- Sb at the Σ11 (332)[1-10] symmetric tilt grain boundary in bcc Mo, one solute atom per 0.93 nm²: GGA-PBEsol (remark: the same calculation in r2SCAN missed its lab check) energy change on moving the solute from a substitutional site in bulk Mo to the most stable segregation site -0.83 eV